Task: estimate the r2SCAN result for the (20-1) facet of monoclinic C1 Co1 Mn1 Si2 Y2 (space group Cm) (Si termination above Co and, on the other side, Si termination above Mn).
Answer: mean surface energy 1.82 J/m² and mean tensile surface stress averaged over directions 0.4 N/m